Calculated properties

Formula, System, Theory, Remark, IR intensity per cell with the field normal to the surface [km/mol]
hydroxylated (101) face of α-cristobalite SiO2 with 4.9 OH nm⁻² present as single silanols, "band of the rock of CH3 bonded to C (mixed with the C-C stretch of CH3 bonded to C; symmetric N-C stretch of CH2 bonded to C and N; the 3rd highest in wavenumber of 7 such; one mode per cell) at the reacting site after the step O-H* + Hf(NEt2)4 → O-Hf(NEt2)3* + HNEt2, cell covering 1.6 square nanometres", r2SCAN+rVV10, not checked against measurements; the product may have lower forms, 0.3
Si(100)-(2×1) surface made up of H–Si–Si–OH dimers with all OH groups on one side of the row, "band of the antisymmetric Hf-O stretch of O bonded to Hf and Si (mixed with the Si-O stretch of O bonded to Hf and Si; one mode per cell) at the reacting site after the step O-H* + O-HfCl3* → (O)2HfCl2* + HCl (earlier: HfCl4 binds at O-H and loses Cl as HCl), cell covering 1.2 square nanometres", r2SCAN+rVV10, not checked against measurements; the product may have lower forms, 0.1